Computed values

According to LAK on r2SCAN geometries, an O atom (bonded to 2 Ga and 2 Zn; 3.66 Å from the defect) at an O vacancy holding two H (charge +2; as one H on metal and a hydroxyl; the missing O was bonded to 2 In and 2 Zn; nearest metals In at 2.0 Å, In at 2.2 Å, Zn at 2.2 Å, Zn at 2.3 Å and Ga at 3.4 Å) in a-InGaZnO4 (low density, 5.24 g/cc) (remark: such values missed their lab check; a learned potential made the glass) has a ¹⁷O quadrupole coupling C_Q (eQV_zz/h) of -3.01 MHz.